Calculated properties

At the PET-MAD-S 1.6 (machine-learned potential) level, orthorhombic ordered Fr$_{2}$PdSb$_{0.25}$As$_{0.75}$ (space group #44) shows a shear modulus (Hill average) of 6.21 GPa, a Young's modulus (Hill average) of 17.02 GPa, a highest zone-centre vibration of the computed cell of 245.4 cm⁻¹, an energy of mixing from Fr2PdAs and Fr2PdSb in the Amm2 structure of -1.945 meV/atom, a Poisson's ratio (Hill average) of 0.371 and a longitudinal speed of sound in a polycrystal of 2.064 km/s.
According to N12, a (001) slab of monoclinic Pt$_{2}$Co$_{5}$ (space group #12) (17.1 Å thick film) has a density of states within about 0.2 eV of the Fermi level of 1.191 states/eV per atom, a spin polarisation near the Fermi level of -71.96 % and a largest spin moment on one atom of 1.851 μB.